First-principles data

* ordered Sn<sub>0.1</sub>Ge<sub>0.9</sub> (space group I-4m2): LDA density of states within about 0.4 eV of the Fermi level 0.039 states/eV per atom
* MnFe<sub>2</sub>Co<sub>2</sub>Ni<sub>7</sub> (space group P4/mmm), aluminum substituting for cobalt, substitution level 1/8: PBEsol density of states within about 0.4 eV of the Fermi level 0.921 states/eV per atom, spin polarisation near the Fermi level -20.93 %, net spin moment of the cell 60.83 μB, largest spin moment on one atom 3.129 μB
* YRu<sub>2</sub>Ga<sub>2</sub>B (space group P4/mmm), iridium substituting for ruthenium, substitution level 1/8: PBEsol density of states within about 0.4 eV of the Fermi level 0.357 states/eV per atom
* SrRhPF (space group P4/nmm), sulfur substituting for phosphorus, substitution level 1/8: vdW-DF3-opt1 density of states within about 0.4 eV of the Fermi level 0.362 states/eV per atom
* Sn<sub>2</sub>Si<sub>6</sub>C<sub>2</sub>Ge<sub>5</sub>P (space group Cm), middle pair: AM05 density of states within about 0.4 eV of the Fermi level 0.156 states/eV per atom
* B2 VRu (space group Pm-3m), Cr substituting for V, 6.25% Cr: optB86b-vdW density of states within about 0.4 eV of the Fermi level 1.389 states/eV per atom, spin polarisation near the Fermi level 7.46 %, net spin moment of the cell 5.097 μB, largest spin moment on one atom 2.508 μB
* Hf<sub>5</sub>Te<sub>4</sub> (space group I4/m), platinum substituting for hafnium (12-fold site), Pt doping level: 4%: rev-vdW-DF2 density of states within about 0.4 eV of the Fermi level 0.559 states/eV per atom
* LuB<sub>2</sub>C<sub>2</sub> (space group P4/mbm), nitrogen substituting for carbon, N doping level: 25%: r2SCAN density of states within about 0.4 eV of the Fermi level 0.166 states/eV per atom
* orthorhombic copper germanium selenide, titanium substituting for copper, substitution level 1/10: PBEsol (remark: doubtful: it relaxed to a cell whose proportions differ from the given one's by over 8%) density of states within about 0.4 eV of the Fermi level 0.278 states/eV per atom, spin polarisation near the Fermi level 14.89 %, net spin moment of the cell 1.179 μB, largest spin moment on one atom 0.721 μB
* MoAl<sub>5</sub> (space group P6<sub>3</sub>22), indium substituting for aluminum (site 2 of 3), substitution level 1/30: PBEsol density of states within about 0.4 eV of the Fermi level 0.201 states/eV per atom
* HfSe (space group P6<sub>3</sub>/mmc), neutral selenium vacancy defect, 36-atom simulation cell: MS-PBEl density of states within about 0.4 eV of the Fermi level 0.377 states/eV per atom
* Hf<sub>6</sub>Si<sub>2</sub>P (space group P31m), neutral silicon vacancy defect, 54-atom simulation cell: HSE06 density of states within about 0.4 eV of the Fermi level 0.307 states/eV per atom
* SrPtAgGa2 (space group Cmme), Cd substituting for Ag, 1 in 6: r2SCAN density of states within about 0.4 eV of the Fermi level 0.486 states/eV per atom
* Pt<sub>12</sub>AgZn<sub>3</sub> (space group P4/mmm), neutral platinum vacancy defect (site 3 of 5), 32-atom simulation cell: r2SCAN density of states within about 0.4 eV of the Fermi level 0.732 states/eV per atom
* Co<sub>2</sub>AuSn<sub>4</sub> (space group R-3m), nickel substituting for cobalt, substitution level 1/8: LAK density of states within about 0.4 eV of the Fermi level 0.487 states/eV per atom
* Sc3Ag2RhGe3 (space group Amm2): TM density of states within about 0.4 eV of the Fermi level 0.486 states/eV per atom
* Ga3Al3N5Sb (space group P3m1): LAK density of states within about 0.4 eV of the Fermi level 0.086 states/eV per atom
* TaRh<sub>4</sub>Al<sub>5</sub> (space group P4/mmm), zinc substituting for aluminum (site 1 of 3), substitution level 1/20: r2SCAN+rVV10 density of states within about 0.4 eV of the Fermi level 0.269 states/eV per atom
* NiCuAl<sub>2</sub> (space group Fm-3m), gold substituting for copper, substitution level 1/8: BLYP density of states within about 0.4 eV of the Fermi level 0.237 states/eV per atom
* CaPt<sub>2</sub>ZnSi (space group P4/nmm), neutral calcium vacancy defect, 30-atom simulation cell: HSE12 density of states within about 0.4 eV of the Fermi level 0.342 states/eV per atom
* Y<sub>4</sub>GeBiSe<sub>2</sub> (space group P2/m), lead substituting for bismuth, substitution level 1/4: HSE06 density of states within about 0.4 eV of the Fermi level 0.212 states/eV per atom
* ScCuGe (space group P-62m): WC density of states within about 0.4 eV of the Fermi level 0.233 states/eV per atom
* B2 RuAl (space group Pm-3m), As substituting for Ru, 12.5% As: r2SCAN (remark: doubtful: the k-mesh, or the interpolation on it, may be too coarse) density of states within about 0.4 eV of the Fermi level 0.520 states/eV per atom
* Pt<sub>4</sub>GaSi (space group P4/mmm), germanium substituting for gallium, substitution level 1/4: MS-PBEl (remark: doubtful) density of states within about 0.4 eV of the Fermi level 0.233 states/eV per atom
* UTcC<sub>2</sub> (space group Pnma): r2SCAN+D3(BJ) density of states within about 0.4 eV of the Fermi level 1.170 states/eV per atom
* Sc<sub>5</sub>Sb<sub>3</sub>S (space group P-31m): HISS density of states within about 0.4 eV of the Fermi level 0.498 states/eV per atom
* SrCu<sub>2</sub>SnSb<sub>2</sub> (space group P-3m1), germanium substituting for antimony, substitution level 1/8: HISS density of states within about 0.4 eV of the Fermi level 0.182 states/eV per atom
* YCu3P2 (space group C2/m): HSEsol density of states within about 0.4 eV of the Fermi level 0.185 states/eV per atom
* Nb<sub>4</sub>VSi<sub>3</sub> (space group C2/c): r2SCAN density of states within about 0.4 eV of the Fermi level 0.566 states/eV per atom
* Nb<sub>4</sub>ZnC<sub>2</sub>P (space group P-6m2): HSEsol density of states within about 0.4 eV of the Fermi level 0.253 states/eV per atom
* D88 Zr<sub>5</sub>Si<sub>3</sub>, calcium substituting for zirconium (8-fold site), Ca doping level: 5%: TASK density of states within about 0.4 eV of the Fermi level 0.454 states/eV per atom
* Ti<sub>6</sub>Sn<sub>2</sub>O (space group P-3m1): HSE06 density of states within about 0.4 eV of the Fermi level 0.606 states/eV per atom